{"compound": "Na2BiNbO6", "space_group": "#146", "method": "SevenNet-l3i5+D3(BJ) (machine-learned potential)", "bulk modulus B [GPa]": 125}
{"compound": "PbCdSSe", "space_group": "#187", "system": "6 GPa", "method": "HSE", "theoretical E_gap [eV]": 0.0}
{"compound": "Ag3Cu3Sn2", "space_group": "#6", "method": "GGA-PBEsol", "average volume per atom [Å3/atom]": 16}
{"compound": "HgZn3S4", "space_group": "#156", "system": "+1.5% biaxial strain in (0001), no Poisson relaxation", "method": "GGA-PBE", "remark": "doubtful", "static k value": 13}